Compound	Symmetry	Case	Method	Remark	Result	experiment
CaWSe4	P2/c	-	PBEsol	-	cell volume per atom 24.3 Å3/atom	-
Hf4NbN4	I4/m	-	PET-OMAD-S (machine-learned potential)	-	cell volume per atom 12.3 Å3/atom	-
Cu2In2SnSb	R3m	-	r2SCAN	-	elastic stiffness coefficient c44 20.88 GPa; Poisson's ratio (Hill) 0.375; vL (polycrystal) 3.585 km/s; polycrystalline shear wave velocity 1.604 km/s; ΘD (elastic) 193.0 K	-
wurtzite CuH	-	(0001) in-plane biaxial strain of +2.4%, no out-of-plane cell relaxation	LDA	-	hole eff. mass (directional harmonic avg.) 0.441 m_0; strain energy 7.166 meV per atom; ⟨σ∥⟩ (tension positive) 6.379 GPa	-
Ti3NiPd2Ge2Si	Amm2	-	LDA	-	formation enthalpy -0.81 eV atom⁻¹	-
C10H8Br2Cl2As2Pt	P-1, no. 2	-	HSE06+D3(BJ)	-	cell volume per atom 13.7 Å3/atom	-
In5Ga3Te8	Pm	+0.5% biaxial strain in the (001) plane	PBEsol	-	cell length a 4.425 Å; cell parameter along the b axis 4.337 Å; lattice constant c 23.30 Å; density 6.699 g/cm^3; mean distance to the closest neighbouring atom 2.803 Å; minimum distance from Te to its nearest neighbors 2.701 Å	-
PtKF3	Pm-3m, no. 221	-	rSCAN	-	DOS within ~0.2 eV of EF 0.260 states/eV per atom	-
Ba2SrIn3Si3H3	R3	-	r2SCAN	-	computed direct gap Eg,dir 1.248 eV	-
ReFe3Gd4Si4	I-42m, no. 121	-	PBEsol+SOC	-	net spin moment 2.46 Bohr magnetons per atom	-
CdCr2C	Cm, no. 8	parallel spin alignment	r2SCAN	doubtful	max. atomic spin moment ms 1.642 Bohr magnetons	-
AuLaTe2	R-3m, no. 166	-	PBEsol	-	cell volume per atom 29.2 Å3/atom	-
cubic TaKO3	-	+2.25% [110]/[001] shear strain	HSE06	-	computed band gap Eg 3.46 eV	unstrained TaKO3 (cubic perovskite, Pm-3m): band gap = 3.57 eV (electroreflectance)
Mo4SeTe7	P3m1, no. 156	(0001) in-plane biaxial strain of -3.6%, no out-of-plane cell relaxation	LDA	-	computed direct gap Eg,dir 0.755 eV	-
PbMg3SrN4	P1, no. 1	ordered Cm structure with 36% unlike-atom pairs	PBEsol	doubtful: it relaxed to a cell whose proportions differ from the given one's by over 8%	cell volume per atom 14.6 Å3/atom	-
Al2ScLaO6	P4/mmm, no. 123	+0.75% [100]/[001] shear strain	B3LYP	-	computed direct gap Eg,dir 3.996 eV	-
Ga8Pt6Si	R-3, no. 148	-	PBEsol+SOC	-	formation enthalpy -0.57 eV atom⁻¹	-
AgCuHgGeS4	Ama2	-	HSE06	-	DOS within ~0.4 eV of EF 0.183 states/eV per atom	-
Sn4Cu5	I4/mmm, no. 139	-	SG4	-	computed band gap Eg 0.00 eV	-
PbRuLa	P4/nmm, no. 129	-	PET-MAD-S 1.6 (machine-learned potential)	-	elastic stiffness coefficient c44 13.43 GPa; Poisson's ratio (Hill) 0.329	-
NiFe2Mn	P4/mmm, no. 123	(001) in-plane biaxial strain of +1.6%, no out-of-plane cell relaxation	HSE12s	-	computed band gap Eg 0.00 eV	-
LiH2I	P21/m, no. 11	-	rev-vdW-DF2	-	average electron effective mass 0.62 m_0	-
Rn	Im-3m, no. 229	-	r2SCAN+D3(BJ)	-	computed band gap Eg 5.54 eV	-
SnKAs	P63mc, no. 186	-	LDA	-	average electron effective mass 0.09 m_0	-
TaW3Cu2	Cmmm	-	r2SCAN+rVV10	-	cell volume per atom 14.8 Å3/atom	-
ZrSiSe4	I41/amd, no. 141	-	r2SCAN	-	average electron effective mass 0.27 m_0	-
Pd2ZrSi3	I4/mmm, no. 139	-	PBEsol	-	cell volume per atom 15.9 Å3/atom	-
PbZrSr2O6	I4/m, no. 87	-	r2SCAN	-	density 6.619 g/cm^3; mean distance to the closest neighbouring atom 2.194 Å; cell length a 5.818 Å; lattice constant c 8.444 Å; mean Pb-site bond distance (CN = 6) 2.153 Å	-
InHgBa	C2/m, no. 12	-	r2SCAN	-	formation enthalpy -0.60 eV atom⁻¹	-
Hg2Cd2S2SeTe	Amm2, no. 38	-	LDA	doubtful: it includes the strain energy of another functional's geometry	formation enthalpy -0.36 eV atom⁻¹	-
LiBC4N4	P-43m, no. 215	-	HSE06	doubtful	hole eff. mass (directional harmonic avg.) 3.435 m_0	-
ScLuLa2O6	P-6m2, no. 187	-	PBEsol	-	hole eff. mass (directional harmonic avg.) 1.626 m_0	-